Computed values

Task: estimate the transition-state theory on r2SCAN+rVV10 result for the reaction Mo(PhEt)2 → C16H19Mo* + H* (by C-H scission; Mo(PhEt)2 = bis(ethylbenzene)molybdenum) at a full inhibitor layer of ethanol (bound by EtOH → C2H5O* + ½ H2; 6.7 per nm²), less one molecule per cell, on clean (110) facet of W (10 Pa gas pressure, 1.48 nm² cell) (remark: not checked against measurements; an unconfirmed saddle; the inhibitors move aside, over an unknown barrier; the reference layer relaxed to a lower form; with estimated vibrations).
Answer: Arrhenius activation energy of the reaction from the adsorbed state at 250 °C 1.03 eV, log₁₀ of the Arrhenius prefactor for the surface reaction starting from the adsorbed state, in s⁻¹, at 250 °C 11.6, log10[k(250 °C)/s⁻¹] for the adsorbed precursor state reacting 1.7, log10 of the reverse rate constant in s⁻¹ at 250 °C 1.1 and log10 of the reactive sticking coefficient at 250 °C -12.9

Q: What does ωB97M-V/SMD//B3LYP-D4 with no outer waters give for aqueous-phase [Cu(C₃H₆NO₂)(H₂O)₄]+ (octahedral, doublet, ligand bound by 1 amine N and 1 carboxyl O; ligand, in any protonation state: β-alaninate)?
A: The energy of the highest occupied molecular orbital is -9.976 eV, the orbital energy of the possibly diffuse LUMO is -0.423 eV, the continuum solvation free energy ΔG_solv is -386.4 kJ mol⁻¹ and the magnitude of the dipole moment with the center of mass as origin is 15.29 D.

Task: estimate the harmonic transition-state theory on r2SCAN+rVV10//rev-vdW-DF2 result for CH₂C(C)CH* → CH₂C(C)C* + H* on Ru(0001) (remark: the same calculation in rev-vdW-DF2 missed its lab check on barriers).
Answer: log₁₀ of the forward rate constant k_f (s⁻¹) at 200 °C 6.9, log₁₀ of the forward rate constant k_f (s⁻¹) at 300 °C 8.0, log₁₀ of the forward rate constant k_f (s⁻¹) at 400 °C 8.8 and log10(k_rev/s⁻¹) at 300 °C, per site at unit coverages 8.1

Q: What does RPBE//r2SCAN+rVV10 give for the ligand transfer F* + Si(CH3)4 → CH3* + SiF(CH3)3, which hands CH3 to a top Hf atom (originally bonded to 5 F and 3 O) on fluorinated (1̄11)-oriented slab of monoclinic HfO₂ with 18.3 × 10¹⁴ fluorine atoms per cm² (lateral cell area of 1.31 nm²) (remark: not checked against measurements; other bonds change too; the starting site has a lower form; the surface is metastable, as it has a lower form)?
A: The energy of the adsorbed product state with respect to the separated reactants is 2.15 eV.

Q: What does RPA@PBEsol//r2SCAN+rVV10 give for HBr adsorbed on Si0.5Ge0.5(100)-(2×1), with one H on each dimer atom (coverage 0.82 per nm², intact) (remark: not checked against measurements; one random arrangement of the alloy)?
A: The electronic adsorption energy ΔE_ads, exothermic negative is -0.14 eV.

Q: What does harmonic transition-state theory on rev-vdW-DF2 give for the reaction Ir(EtCp)* → Ir* + (EtCp)* on Ir(111) (remark: this method missed its lab check on barriers; the saddle has no imaginary mode on a rigid slab; DFT didn't follow the whole path)?
A: The log₁₀ of the forward rate constant k_f (s⁻¹) at 200 °C is -6.4, the log₁₀ of the forward rate constant k_f (s⁻¹) at 300 °C is -3.4, the log₁₀ of the forward rate constant k_f (s⁻¹) at 400 °C is -1.2 and the log10(k_rev/s⁻¹) at 300 °C, per site at unit coverages is 3.7.

Q: What does DD-RSH-CAM give for a Pd-on-Y substitution in cubic yttrium oxide (space group Ia3̄) (Wyckoff 8a site, 6-fold coordinated by O, mean neighbour distance 2.28 Å)?
A: The closest palladium–oxygen distance, charge state +1 is 2.05 Å, the off-centre displacement of the Pd atom at charge +1 is 0.00 Å, the closest palladium–oxygen distance, charge state 0 is 2.10 Å, the off-centre displacement of the Pd atom at charge 0 is 0.00 Å, the closest palladium–oxygen distance, charge state -1 is 2.33 Å and the off-centre displacement of the Pd atom at charge -1 is 0.00 Å.

Q: What does HSE06 on r2SCAN geometries give for an O atom (bonded to 2 Ga and 1 Zn; 2.94 Å from the defect) at interstitial H (charge -1; as a hydroxyl; nearest metals Zn at 2.4 Å, Ga at 2.4 Å, Zn at 2.7 Å, In at 3.1 Å and In at 3.3 Å) in amorphous InGaZnO4 (remark: such values missed their lab check; a learned potential made the glass; metals trap two of the electrons, and in HSE06 such forms are almost never as stable as charge +1; includes a lasting rearrangement of the glass; the sign means little, as η is near 1)?
A: The ¹⁷O quadrupole coupling C_Q (eQV_zz/h) is 3.15 MHz.